## MoO(PO4) [Cc]
r2SCAN+U results
phonon cutoff frequency: 1184 cm^-1
zone-center wavenumber νLO of the highest longitudinal mode: 1169 cm^-1
mean vibrational frequency: 492 cm^-1
ΘD from the first moment of the phonon DOS: 943 K
maximum phonon gap width Δω_max: 226 cm^-1
ZPVE: 91.4 meV atom⁻¹

## CaLa2ZrO6 [R3], at a temperature of 300 K
r²SCAN results
lattice heat conductivity: 4.7 W m⁻¹ K⁻¹
phonon thermal conductivity of the isotopically pure crystal: 4.7 W m⁻¹ K⁻¹
lattice thermal conductivity including grain-boundary scattering (100 nm grains): 2.6 W m⁻¹ K⁻¹
lattice heat diffusivity: 2.1 mm²/s
volumetric heat capacity at constant volume: 2.29 MJ/(m³ K)
specific-heat-weighted anharmonic phonon linewidth in percent of frequency: 3.2

## BTe [R-3m], electrons
r2SCAN with spin–orbit coupling results
thermopower at 900 K for a doping level of 1e+18 cm⁻³: -734 μV K⁻¹
thermopower at 900 K for a doping level of 1e+19 cm⁻³: -536 μV K⁻¹
thermopower at 900 K for a doping level of 1e+20 cm⁻³: -342 μV K⁻¹
thermopower at 900 K for a doping level of 1e+21 cm⁻³: -165 μV K⁻¹

## KSb(PO4)2 [R-3], at a temperature of 300 K
r²SCAN results
heat-carrier mean free path (median): 9.4 nm
median group velocity of heat-carrying phonons: 2.7 km s⁻¹
median τ of heat-carrying phonons: 3.5 ps

## KYSiS4 [P21]
r²SCAN results
Raman shift Δν̃ of the most intense peak: 408 cm^-1
strongest Raman peak area as % of total spectral area: 37
scattering efficiency of the strongest Raman-active phonon: 310 ×10⁻⁹ per cm per sr
total Raman scattering efficiency: 840 ×10⁻⁹ per cm per sr
mean ε∞: 4.24

## Ca4MgSi2N6 [Fddd]
r²SCAN results
mean force-constant self-term for Ca: 121 N/m
mean force-constant self-term for Mg: 163 N/m
mean force-constant self-term for Si: 557 N/m
mean force-constant self-term for N: 256 N/m

## AgCu2TaS4 [P-42m], at a temperature of 600 K
r²SCAN results
frequency ω at which the normalized cumulative κL reaches 50%: 25 cm^-1
frequency ω at which the normalized cumulative κL reaches 90%: 69 cm^-1

## double perovskite Ca2ScNbO6, at a temperature of 300 K
r²SCAN results
frequency ω at which the normalized cumulative κL reaches 50%: 85 cm^-1
frequency ω at which the normalized cumulative κL reaches 90%: 263 cm^-1

## ordered Ba0.25Sr0.5Ca0.25Te [P2/m], at a temperature of 300 K
r2SCAN+rVV10 results
frequency ω at which the normalized cumulative κL reaches 50%: 44 cm^-1
frequency ω at which the normalized cumulative κL reaches 90%: 88 cm^-1

## ordered TiGe0.5Si1.5 [Pmmn]
r²SCAN results
per-axis rms displacement of Ti atoms from equilibrium at 0 K: 0.039 Å
per-axis rms displacement of Ge atoms from equilibrium at 0 K: 0.038 Å
per-axis rms displacement of Si atoms from equilibrium at 0 K: 0.048 Å

## ordered In0.25Al0.75Sb [P-43m], holes
HSE06 with spin–orbit coupling results
thermopower at 600 K for a doping level of 1e+18 cm⁻³: 531 μV K⁻¹
thermopower at 600 K for a doping level of 1e+19 cm⁻³: 335 μV K⁻¹
thermopower at 600 K for a doping level of 1e+20 cm⁻³: 157 μV K⁻¹
thermopower at 600 K for a doping level of 1e+21 cm⁻³: 55 μV K⁻¹

## Sr6CaHf(BO3)6 [R-3], holes
r2SCAN with spin–orbit coupling results
remark: The holes are so heavy that they may hop rather than move in bands, which the calculation assumes
thermopower at 600 K for a doping level of 1e+18 cm⁻³: 811 μV K⁻¹
thermopower at 600 K for a doping level of 1e+19 cm⁻³: 612 μV K⁻¹
thermopower at 600 K for a doping level of 1e+20 cm⁻³: 414 μV K⁻¹
thermopower at 600 K for a doping level of 1e+21 cm⁻³: 214 μV K⁻¹